## CuZn2O3 (P3m1)
GGA-PBEsol results
E_f: -1.13 eV atom⁻¹

## Pb5C3Ge2 (P3m1)
DFT-LDA results
remark: doubtful: it includes the strain energy of another functional's geometry
E_f: 1.09 eV atom⁻¹